Computed values

[hybrid DFT (HSE06)] Zr2HfK3Te6 (Cm): ΔE_f = -1.08 eV per atom